{"formula": "AlIn2As3 (100) surface", "sg": "I-4m2", "case": "8.4 Å thick", "xc": "GGA-PBEsol", "E_vac − E_CBM [eV]": 4.04}
{"formula": "corundum-type indium oxide (0001) surface", "case": "12.3 Å thick", "xc": "GGA-PBE", "E_vac − E_CBM [eV]": 5.02, "experiment": "In2O3 (Ia-3): electron affinity 4.5 eV"}
{"formula": "BN", "sg": "Fmm2", "case": "sheet, 3 layers", "xc": "LDA", "E_vac − E_CBM [eV]": 2.30, "experiment": "BN (cubic, F-43m): electron affinity -0.3 eV"}
{"formula": "beta-tin nitride (0001) surface", "sg": "P63/m", "case": "8.6 Å thick", "xc": "rev-vdW-DF2", "E_vac − E_CBM [eV]": 5.87}
{"formula": "Sn2CGe (11-20) surface", "sg": "R3m", "case": "7.8 Å thick", "xc": "revPBE", "E_vac − E_CBM [eV]": 3.94}
{"formula": "Mo3Se2S4", "sg": "P1", "case": "ultrathin sheet, thickness 1 layer", "xc": "PBE+D2", "E_vac − E_CBM [eV]": 3.94}
{"formula": "SnSi2", "sg": "P3m1", "case": "(11-20) surface, 8.2 Å film, hydrogen-capped", "xc": "r2SCAN+D3(BJ)", "E_vac − E_CBM [eV]": 3.36}
{"formula": "Hf3ZrS4Se4", "sg": "P3m1", "case": "sheet, 1 layer", "xc": "PBE+D3(BJ)", "E_vac − E_CBM [eV]": 5.06}
{"formula": "ScSbSe2Te", "sg": "R3m", "case": "ultrathin sheet, thickness 1 layer", "xc": "PBE+D3(BJ)", "remark": "doubtful", "E_vac − E_CBM [eV]": 4.00}
{"formula": "bismuth oxyselenide (Bi2O2Se)", "sg": "I4/mmm", "case": "(101)-oriented surface, 7.4 Å thick", "xc": "GGA-PBEsol", "E_vac − E_CBM [eV]": 3.07}
{"formula": "SnSSe", "case": "sheet", "xc": "GGA-PBE", "remark": "doubtful", "E_vac − E_CBM [eV]": 5.11}
{"formula": "Ga6Se3TeS2", "case": "ultrathin sheet", "xc": "HSE", "remark": "doubtful", "E_vac − E_CBM [eV]": 3.31}
{"formula": "monoclinic zirconia (010) surface", "sg": "P21/c", "case": "10.5 Å thick", "xc": "GGA-PBE", "E_vac − E_CBM [eV]": 1.65, "experiment": "ZrO2 (phase not stated): electron affinity 2.5 eV"}
{"formula": "AlInPAs (11-20) surface", "sg": "P3m1", "case": "6.2 Å thick", "xc": "GGA-PBE", "E_vac − E_CBM [eV]": 4.41}
{"formula": "Pb2MgSeTe2", "sg": "I4mm", "case": "(110) surface, 12.6 Å film", "xc": "GGA-PBE", "E_vac − E_CBM [eV]": 3.91}
{"formula": "AlGaInAs3", "case": "(010)-oriented film, thickness ≈ 10 Å, indexed as {100} in the underlying tetragonal cell, P substituted for the outermost As", "xc": "HSE06@PBE", "E_vac − E_CBM [eV]": 4.03}